Q: What does VASP (PBE, initial state) give for the HO–Si–NH–Si(O)–OCH3 surface dimer under −2% strain?
A: The O 1s shift is -0.43 eV and the Si 2p shift of the right atom is 0.94 eV.

Task: estimate the VASP (PBE, half hole) result for the H3CO–Si–O–Si–Cl surface dimer.
Answer: O 1s shift -0.27 eV and Si 2p shift of the right atom 1.70 eV

Task: estimate the Quantum ESPRESSO (PBE, equivalent core) result for a surface of Cl–Si(O)–NH–Si–CH3 dimers strained by +1%.
Answer: O 1s shift -1.04 eV, Si 2p shift of the left atom 1.99 eV and Si 2p shift of the right atom 0.87 eV

Task: estimate the VASP (PBE, half hole) result for the H3CO–Si(μ-CH2)Si–F surface dimer (strain ε = +1.5%).
Answer: O 1s shift -0.49 eV and Si 2p shift of the right atom 1.24 eV